Computed values

Within ωB97X-D3(BJ), an intermediate of the gas-phase silylation In(CH3)3 + Si2Cl6 → In(SiCl3)(CH3)2 + SiCl3CH3 (singlet, whose only reacting bonds are the old Si-Si and the new Si-C) is found to have an entropy at 298 K and 1 bar relative to the separated reactants of -191.5 J/(mol K), a In-Cl distance (additional bond between the two reactants) of 2.57 Å, a In-Cl Mayer bond order (additional bond between the two reactants) of 0.47 and a total Hirshfeld charge on the first reactant's atoms of 0.37 e.
the pre-reaction complex of the gas-phase protolysis Sn(CH3O)Cl + CH3OH → Sn(CH3O)2 + HCl (S = 0) was studied in ωB97X-D3(BJ), where its entropy at 298 K and 1 bar relative to the separated reactants equals -151.8 J/(mol K) and its total Hirshfeld charge on the first reactant's atoms equals -0.15 e.
the reactant complex of the gas-phase protolysis IrF6 + (CH3)2NNH2 → Ir(CH3N(CH3)NH)F5 + HF (quartet) was studied in ωB97X-D3(BJ), where its entropy at 298 K and 1 bar relative to the separated reactants equals -124.2 J/(mol K), its total Hirshfeld charge on the first reactant's atoms equals -0.71 e and its net spin population on the first reactant's atoms equals 2.02.
the reactant complex of the gas-phase oxidative addition Rh(hfac)(CO)2 + N2H4 → Rh(hfac)(NH2)2(CO)2 (singlet; hfac: hexafluoroacetylacetonate) was studied in ωB97X-D3(BJ), where its entropy at 298 K and 1 bar relative to the separated reactants equals -151.9 J/(mol K) and its total Hirshfeld charge on the first reactant's atoms equals -0.23 e.